DFT results

Compound; Symmetry; System; Theory; Remark; Surface energy [J/m²]
Bi3 Ca1 Mg3; R3c, #161; (02-21) surface plane; r2SCAN meta-GGA; perhaps lowered by a distortion; 0.43
A-Nd2O3; -; (01-11) surface plane; r2SCAN+rVV10; -; 1.10
Re3Ni4; I4/mmm; (001) surface, no spin; r2SCAN meta-GGA; -; 2.46
As1 Te2 Ti2; R-3m, #166; (0001) surface plane; r2SCAN+rVV10; -; 0.19
Ga3 Ru1 Zr2; Pm, #6; (20-1) surface plane; r2SCAN meta-GGA; -; 1.37
tetragonal perovskite PbTiO3; -; (100) surface plane; r2SCAN meta-GGA; -; 0.82
Cl5 N2 Sr4; Immm, #71; (001) surface plane; r2SCAN+rVV10; -; 0.40
Mn2SiO4 olivine; -; (100) surface plane; r2SCAN+U; -; 0.84
Sr2CaSn5; Cmcm; (110) surface; r2SCAN meta-GGA; -; 0.51
Al4 Cu1 In1 S8; F-43m, #216; (210) surface plane; r2SCAN meta-GGA; -; 0.56
S1 Se3 Zn4; P-43m, #215; (331) surface plane; r2SCAN meta-GGA; -; 0.60
Ge1 O5 Y2; C2/c, #15; (110) surface plane; r2SCAN meta-GGA; -; 1.10
double perovskite Ca2ScNbO6; -; (11-1) surface plane; r2SCAN meta-GGA; -; 1.34
Ga8 Tb3; C2/m, #12; (11-4) surface plane; r2SCAN meta-GGA; -; 0.90
Ag2GeSeS2; Cmc21; (010) surface; r2SCAN meta-GGA; -; 0.25
Mg3 O4 V1; P2/c, #13; (121) surface plane; r2SCAN+U; -; 1.17
Ag1 Cu1 Si1 Te4 Zn1; I-4, #82; (001) surface plane; r2SCAN+rVV10; may be polar; 0.97
CdInSbTe; Pca21; (010) surface; r2SCAN+rVV10; -; 0.32
B20 CoSi; P213; (201) surface, no spin; r2SCAN meta-GGA; -; 2.25
NbMoC; Fdd2; (110) surface; r2SCAN meta-GGA; -; 2.85
Hf2CuSi4; Cmcm; (171) surface; r2SCAN meta-GGA; -; 1.79
kappa-phase Zr9Mo4Co; -; (11-20) surface plane, spin-paired calculation; r2SCAN meta-GGA; -; 2.10
Sc2 Se1 Si1; I41/amd, #141; (100) surface plane; r2SCAN+rVV10; -; 0.89
Ag2 B1 In1 S4; I-4, #82; (100) surface plane; r2SCAN meta-GGA; -; 0.69